Simulation summary

| Compound | Symmetry | Theory | Remark | Formation energy from the elements [eV/atom] |
|---|---|---|---|---|
| tetragonal KSrCl₃ | #127 | PET-MAD-S 1.6 (machine-learned potential) | - | -2.58 |
| tetragonal Ba₂SrPbSn₄O₁₂ | #139 | DFT (PBE) | - | -1.92 |
| In3Al4GaAs8 | Amm2 | DFT (r2SCAN) | doubtful: it includes the strain energy of another functional's geometry | -0.50 |
| monoclinic AgInSn | #8 | DFT (PBEsol) | doubtful: it includes the strain energy of another functional's geometry | 0.05 |
| Cd2ZnS3 | C2 | PET-MAD-S 1.6+D3(BJ) (machine-learned potential) | - | -0.92 |
| orthorhombic ScTaN₂O | #65 | revPBE | doubtful: it includes the strain energy of another functional's geometry | -1.76 |
| monoclinic InAlGaN₃ | #8 | PET-OMat-S+D3(BJ) (machine-learned potential) | - | -0.68 |
| monoclinic Y₂ScIn₃AlGaN₈ | #8 | DFT (PBEsol) | doubtful: it includes the strain energy of another functional's geometry | -0.75 |
| I-Cu₂WS₄ | - | DFT (LDA) | - | -0.51 |
| monoclinic SnSi₃Ge₂N₈ | #6 | DFT (LDA) | doubtful: it includes the strain energy of another functional's geometry | -0.80 |
| rhombohedral SrPbHfZrO₆ | #160 | DFT (PBE) | - | -2.93 |
| rhombohedral LiAgReI₆ | #146 | MACE-MPA-0 (machine-learned potential) | doubtful: it includes the strain energy of another functional's geometry | -0.45 |
| HInO2 | Pmn21 | DFT (PBEsol) | doubtful: it includes the strain energy of another functional's geometry | -1.48 |
| LaScTaNbO8 | I-4 | DFT (PBE) | - | -3.11 |
| monoclinic SnPbGe₂Se₃S | #8 | rVV10 | - | -0.41 |
| monoclinic YAlGaN₃ | #9 | r2SCAN+rVV10 | doubtful: it includes the strain energy of another functional's geometry | -1.41 |